Simulation summary

monoclinic BrRe₃S₄ (P2₁/c), (010)-oriented surface, terminated by S over S and ReBr by r²SCAN → E_CBM − ESS (lowest unoccupied surface state) 0.38 eV, direction-averaged surface stress (tensile positive) 0.1 N/m
triclinic O₁₃Sc₂Te₅ (P1̄), (021)-oriented surface, terminated by 2 O over Sc₂Te₃O₇, from the bulk band edges by r2SCAN+rVV10 → electron affinity (EA) 3.25 eV
tetragonal AgBaFTe (P4/nmm), fluorine antisite on the tellurium site by HSE (remark: further charges may be stable) → (-1/+1) level relative to the valence band maximum 0.97 eV, (-1/+1) level's depth below the conduction band minimum 1.55 eV
Sr6Zn2N (P21/c), (001) surface, ending in 2 Sr over N by r²SCAN → work function Φ 2.51 eV
orthorhombic AgMnS₄Sn (Imma), (011)-oriented surface, terminated by Sn over Ag, from the bulk band edges by r²SCAN → valence band maximum below the vacuum level 4.65 eV
cubic PtSbY (F4̄3m), antimony-site germanium by r2SCAN with HSE06 band edges → (-1/0) level relative to the valence band maximum 0.01 eV, (-1/0) level's depth below the conduction band minimum 0.78 eV
cubic AsGa, arsenic-site silicon adjacent to gallium-site silicon by r²SCAN → pair binding energy (positive if bound) for (Si_As-Si_Ga)[0] formed from Si_As[-1] + Si_Ga[+1] 0.58 eV
tetragonal GeN₄SnZn₂ (I4̄), neutral vacancy on the zinc sublattice, site 2c at 0 0.5 0.25, Zn-rich by r²SCAN → defect formation energy (no ionic relaxation) 5.64 eV, change in total magnetic moment 2 μB
tetragonal CaRh₂Ta (P4/mmm), (100)-oriented surface, terminated by half a layer of Rh over CaTa by r²SCAN → work function Φ 3.69 eV
barylite-1O (BaBe₂O₇Si₂), silicon antisite on the beryllium site by HSE → (0/+2) level relative to the valence band maximum 5.18 eV, (0/+2) level's depth below the conduction band minimum 2.46 eV, (-2/0) level relative to the valence band maximum 6.60 eV, (-2/0) level's depth below the conduction band minimum 1.04 eV
ZrPt3Al2 (P63/mmc), (10-10) surface, ending in half a plane of ZrPt over PtAl by r²SCAN → work function Φ 3.97 eV
tetragonal AgFSSr (P4/nmm), (001)-oriented surface, terminated by half a layer of Ag over S by r²SCAN → γ_surf 0.88 J m⁻²